DFT results

orthorhombic CsRb6Na5O12 (cesium rubidium sodium oxide) (space group Pmm2) was studied in r2SCAN, where its density equals 3.501 g/cm³, its mean distance to the nearest neighbour equals 2.080 Å, its lattice constant a equals 3.870 Å, its lattice constant b equals 5.690 Å, its lattice constant c equals 20.52 Å and its mean distance from Cs to its 6 nearest neighbours equals 2.853 Å.
Within PBEsol, substitutional chlorine on the oxygen site (6-fold site) in rhombohedral BaSrTi2O6 (barium strontium titanium oxide) (space group R3m) (on 1 of 18 sublattice sites) is found to have a substitution energy of 3.0 eV.
Within revPBE, a (11-20)-oriented surface of hexagonal TaNbC2 (tantalum niobium carbide) (space group P-6m2) (d_slab = 3.7 Å) is found to have a density of states within about 0.2 eV of the Fermi level of 0.304 states/eV per atom.
Substitutional silicon on the aluminum site (4-fold site) in trigonal Al2CS (space group P3m1) (on 1 of 18 sublattice sites) was studied in LDA (remark: doubtful: it includes the strain energy of another functional's geometry), where its substitution energy equals 2.3 eV.
monoclinic PtPdSe3S (space group P21) was studied in PBEsol, where its calculated gap between filled and empty levels equals 0.071 eV.
Within LDA, the (001) surface of ScGaO3 (space group Pnma) (10.0 Å film) is found to have a calculated smallest direct gap of 2.780 eV.
Within HSE06, the (11-20) surface of AgBiS2 (space group R-3m) (6.2 Å film) is found to have a calculated band gap of 1.3 eV. As measured, bulk AgBiS2 (phase not stated) has a band gap of 0.9 eV (reflectivity).
Within PET-OMAD-S (machine-learned potential), rhombohedral C4Si (space group R-3m) is found to have a volume of 8 Å³ per atom.
Mg2ZnO3 (space group P21/m) was studied in MACE-MPA-0 (machine-learned potential), where its formation energy equals -2.4 eV per atom.
Within PBEsol, a (11-20)-oriented surface of trigonal InGaAlSb3 (indium gallium aluminum antimonide) (space group P3m1) (d_slab = 8.9 Å) is found to have an electron affinity of 4.0 eV.
Substitutional gallium on the aluminum site in tetragonal NaAlSi (sodium aluminum silicide) (space group P4/nmm) (on 1 of 8 sublattice sites) was studied in PBE, where its density of states within about 0.4 eV of the Fermi level equals 0.157 states/eV per atom.
Hf2Te2H3F (space group Fmmm) was studied in PET-MAD-S 1.6 (machine-learned potential), where its bulk modulus equals 59 GPa.
The (110) surface of InGa2N3 (space group Cmc21) (9.9 Å film) was studied in PBEsol+D3(BJ), where its calculated smallest direct gap equals 1.051 eV.
Within PBEsol, rhombohedral GaAl3As4 (gallium aluminum arsenide) (space group R3m) is found to have a lattice constant a of 4.015 Å and a lattice constant c of 39.31 Å.
Within HSE06@PBE, a (001)-oriented surface of cassiterite (SnO2) (d_slab = 9.7 Å) is found to have an ionization potential of 7.9 eV. In the lab, SnO2 (P42/mnm) shows an ionisation energy of 8.6 eV.
the 2H-Ag (0001) surface (d_slab = 14.4 Å) was studied in PW91, where its work function equals 4.4 eV. As measured, Ag (phase not stated) has a work function of 4.1 eV (adjusted value, contact potential).